AlRh₂Si₂ (P3̄m1, No. 164), lattice parameters set to Ni₂AlSi₂ values
functional: HISS
calculated bandgap energy: 0.00 eV